Task: estimate the HSE06 on r²SCAN geometries result for an In atom (bonded to 6 O at 2.11 to 2.35 Å) (the 3rd highest in coupling of 3 such) in amorphous In-Ga-Zn oxide (In:Ga:Zn = 5:1:3) (defect-free, quenched sample 1) (remark: such values missed their lab check, which had only other elements; a learned potential made the glass; the sign means little, as η is near 1).
Answer: quadrupole coupling C_Q of ¹¹⁵In -201 MHz

Q: What does r²SCAN with HSE06 band edges give for substitutional Ru on the Ga site (Ru_Ga) in zincblende GaAs (remark: unreliable, as a larger cell changes the relaxation energy greatly)?
A: The mean phonon energy (electron capture at charge +1) is 22 meV.

Task: estimate the r2SCAN result for an In atom (bonded to 5 O; to 6 O without the defect; 2.32 Å from the defect) at an O vacancy (charge 0; the missing O was bonded to 1 In and 2 Ga; nearest metals Ga at 1.4 Å, Ga at 1.5 Å, In at 2.3 Å, In at 3.3 Å and In at 3.7 Å) in melt-quenched amorphous InGaZnO4 (quench rate 270 K/ps) (remark: such values missed their lab check, which had only other elements; a learned potential made the glass; includes a lasting rearrangement of the glass; the sign means little, as η is near 1).
Answer: quadrupole coupling C_Q of ¹¹⁵In 129 MHz and field-gradient asymmetry η 0.97

Q: What does RPBE//rev-vdW-DF2 give for MoI/MoSi2(10-11) (hexagonal phase, Si termination) (remark: the same calculation in rev-vdW-DF2 missed its lab check)?
A: The formation energy (against Mo(s), HI(g) and H2(g)) is -0.98 eV.

Q: What does r²SCAN ΔSCF on r²SCAN+rVV10 geometries give for a surface Si atom (bonded to 3 Si, and to Zr of the adsorbate; 0.2 Å below the adsorbate-free surface's top heavy atom; one of 2 alike) beside reacted ZrCl4 (split into Cl2Zr (on Si) and 2 × Cl (on Si)) on bare (100)-oriented silicon surface with asymmetric dimers in a primitive (2×2) pattern (areal coverage of 0.85 per square nanometer) (remark: its lab check passed, but had no case like this; other products may be lower)?
A: The core-level Si 2p3/2 binding energy (from the vacuum level of the adsorbate-free surface, calibrated to one measured line) is 103.92 eV, the core-level Si 2p3/2 binding-energy shift (relative to the substrate's own line) is -0.32 eV, the initial-state part of the Si 2p3/2 shift (relative to the substrate's own line) is -0.32 eV and the final-state (screening) part of the Si 2p3/2 shift (relative to the substrate's own line) is 0.00 eV.

Q: What does r²SCAN+rVV10 give for Al-doped monoclinic Hf0.5Zr0.5O2 (P21/c) with Al on 6.25% of cation sites and charge-compensating vacancies on 1.56% of O sites (epitaxially strained to the (001) plane of the polar phase at -2% biaxial strain, in its own lowest-energy orientation, single Hf15Zr15Al2O63 SQS) (remark: not checked against measurements)?
A: The mean static permittivity (at fixed strain) is 18.1, the static permittivity normal to the film (at fixed strain, with its long axis along the film's normal and its twofold axis in the film's plane) is 15.7, the mean optical permittivity is 4.67, the lowest principal static permittivity (at fixed strain) is 15.0, the middle principal static permittivity (at fixed strain) is 19.0 and the highest principal static permittivity (at fixed strain) is 20.4.

Task: estimate the rev-vdW-DF2 with HSE06 band edges result for interstitial Zn (Zn_i) in monoclinic ZrO2 in #14 (chemical potentials referenced to the elemental phases) (remark: a lower state may be missing; not checked against measurements).
Answer: formation energy with Fermi level in mid gap 1.60 eV and most stable charge with Fermi level in mid gap 2 e

Task: estimate the PBEsol result for Ba- and W-codoped o-ZrO2 (Pca2₁), Ba at 6.25% and W at 6.25% of the cation sublattice (0 GPa, Zr28Ba2W2O64 quasirandom supercell, single configuration, single domain, 1-axis on the long axis, 3-axis on the polarization vector as defined from cubic fluorite) (remark: not checked against measurements).
Answer: piezoelectric constant e31 -3.11 C/m², piezoelectric constant e32 -1.91 C/m², piezoelectric constant e15 -0.37 C/m² and piezoelectric constant e24 0.97 C/m²

Q: What does rev-vdW-DF2 with HSE06 band edges give for substitutional In on the Mg site (In_Mg) in MgO in #225 (chemical potentials referenced to the elemental phases) (remark: not checked against measurements)?
A: The formation energy with Fermi level in mid gap is 3.87 eV and the most stable charge with Fermi level in mid gap is 1 e.

Task: estimate the r2SCAN result for an isolated Al adatom on cubic L1_2 Al3Lu(100) with mixed Al/Lu termination (bulk-truncated surface, most stable termination) (remark: not checked against measurements).
Answer: Vineyard attempt frequency 0.51 THz and magnitude of the saddle's imaginary frequency 1.4 THz

Q: What does optB88-vdW//rev-vdW-DF2 give for the splitting of surface-bound NH3 into surface-bound NH2 and one H adatom on Mo(110) with C6H5C2H5 preadsorbed at an areal density of 1.7 nm⁻² (1.75 nm² cell, PhEt: ethylbenzene) (remark: the same calculation in rev-vdW-DF2 missed its lab check on clean surfaces' barriers; the search may have missed a lower arrangement of the layer; any barrier to entering the layer is left out)?
A: The energy of the transition state relative to the gas-phase reactant is -0.12 eV.

Q: What does PW6B95-D3(BJ)//ωB97X-D3(BJ) give for the gas-phase oxidative addition NbCp(CO)3 + NH3 → NbH(NH2)Cp(CO)3 (remark: the same calculation in ωB97M-V missed its lab check on activation energies)?
A: The activation enthalpy at 298 K (from separated reactants, singlet path) is 29.8 kJ/mol.

Q: What does DD-r²SCAN give for O on P's site in zinc-blende GaP in F-43m (net spin 0 μB at charge +1 and 1 μB at charge 0) (remark: other motions may carry the capture; this level is far from its measurements; such barriers missed their lab check, and real ones can be far lower)?
A: The Marcus capture barrier (electron capture at charge +1) is 0.24 eV.

Task: estimate the r2SCAN result for substitutional Ni on the Ga site (Ni_Ga) in α-GaN (spin-polarized, total moment 3 μB at charge state 0 and 2 μB at charge state -1) (remark: such barriers missed their lab check, and real ones can be far lower).
Answer: Marcus capture barrier (electron capture at charge 0) 0.09 eV, classical capture barrier from the configuration-coordinate curves (hole capture at charge -1) 0.71 eV and Marcus capture barrier (hole capture at charge -1) 0.61 eV

Q: What does ωB97M-V//r²SCAN+rVV10 give for the reaction HfCl4 → HfCl3* + Cl* (opening one of the surface's Si-O bonds) on amorphous SiO2 with 4.1 Si-CH3 per nm² (1.45 nm² cell) (remark: r2SCAN+rVV10 missed its lab check on barriers; an unconfirmed saddle; may include the release of crowding strain; one patch of a glass that a learned potential made; the slab may have a lower form)?
A: The activation barrier (from the adsorbed state) is 1.96 eV and the transition-state energy (relative to the separated reactants) is 0.89 eV.

Task: estimate the LAK + Boltzmann transport with a constant relaxation time result for Pt9Cu3B5 in #189 (crystal structure from r2SCAN) (remark: the same calculation in r2SCAN missed its lab check on Hall coefficients for a constant mean free path; the mean Hall coefficient's sign depends on the scattering that is assumed; so anisotropic that a polycrystal's value can lie far from the mean).
Answer: ordinary weak-field Hall coefficient at 295 K (negative if electron-like) (field along a) -0.328 ×10⁻¹⁰ m³/C, ordinary weak-field Hall coefficient at 295 K (negative if electron-like) (field along c) 3.52 ×10⁻¹⁰ m³/C and ordinary weak-field Hall coefficient at 295 K (negative if electron-like) (averaged over directions) 0.954 ×10⁻¹⁰ m³/C

Q: What does r²SCAN+rVV10//PBE0-D3(BJ) give for the gas-phase reaction Co2(CO)8 → Co2(CO)7 + CO (remark: not checked against measurements; a ground state's spin is unsure)?
A: The reaction enthalpy at 298 K is 124.0 kJ/mol.

Q: What does r2SCAN give for near-interfacial V_O with a neighboring 2 O → 2 N substitution in the a-SiO2/a-InGaZnO4 stack (model 2) (distance from interface 2 into the amorphous InGaZnO4: 1.3 Å) (remark: one site in one model; a lower structure may be missing; not checked against measurements)?
A: The passivation reaction energy (negative if exothermic) exchanging atoms with N2 molecules and O2 molecules (Fermi level at mid-gap of amorphous InGaZnO4) is 8.13 eV.

Q: What does r2SCAN give for an In atom (bonded to 5 O; to 6 O without the defect; 2.33 Å from the defect) at an O vacancy (charge 0; the missing O was bonded to 1 In and 2 Ga; nearest metals Ga at 1.5 Å, Ga at 1.6 Å, In at 2.3 Å, In at 3.5 Å and Ga at 3.6 Å) in amorphous ternary oxide containing indium and gallium in a mole ratio of 1 to 1 (remark: such values missed their lab check, which had only other elements; a learned potential made the glass; includes a lasting rearrangement of the glass)?
A: The quadrupole coupling C_Q of ¹¹⁵In is 317 MHz and the field-gradient asymmetry η is 0.40.

Q: What does HSE06-D3(BJ)//r²SCAN+rVV10 give for the reaction AsH3(g) → AsH2* + H* (dissociative adsorption) at the two atoms of one dimer (bare Si and bare Si) on clean Si0.75Ge0.25(001)-2×1 (2.41 nm² cell) (remark: not checked against measurements; one random arrangement of the alloy)?
A: The adsorption energy before reaction (negative if bound) is -1.17 eV and the reaction energy (from the separated reactants to the product) is -2.53 eV.

Task: estimate the B3LYP-D4/C-PCM result for the second transition state in the aqueous cleavage of the Si-O bond of Si(OSiH3)(OH)F-OSiH3 (a cluster model of SiO2) by HF2⁻ (3 further explicit waters, etchant at 1 mol/L, associative path; at this point: Si-O breaks and H transfer).
Answer: Si-O distance (bond to the leaving group) 2.305 Å and magnitude of the imaginary frequency 147 cm-1

Q: What does HSE06 on r²SCAN geometries give for an O atom (bonded to 4 In; 2.64 Å from the defect) at interstitial H (charge +1; as a hydroxyl; nearest metals In at 2.3 Å, In at 2.6 Å, In at 2.7 Å, In at 2.7 Å and Ga at 3.0 Å) in amorphous In-Ga-Zn oxide (In:Ga:Zn = 2:2:1) (remark: such values missed their lab check; a learned potential made the glass; includes a lasting rearrangement of the glass)?
A: The quadrupole coupling C_Q of ¹⁷O is -1.37 MHz.

Task: estimate the PBE0-D3(BJ) result for the gas-phase reaction AsEt3 → AsHEt2 + C2H4 (remark: not checked against measurements).
Answer: reaction enthalpy at 298 K 122.5 kJ/mol and reaction entropy at 298 K and 1 bar 162 J/(mol K)

Task: estimate the ωB97M-V/SMD//B3LYP-D4 result for the aqueous cleavage of the B-O bond of B(OH)2-OSi(OH)3 (a cluster model of borosilicate glass) by water (helped by H2PO4⁻) (3 additional explicit H₂O, etchant at 1 mol L⁻¹, alternative pathway (associative) rather than the lowest found) (remark: this method missed its lab check).
Answer: Gibbs energy barrier at 25 °C (largest rise from the reactants or any minimum reached first) 33.5 kJ/mol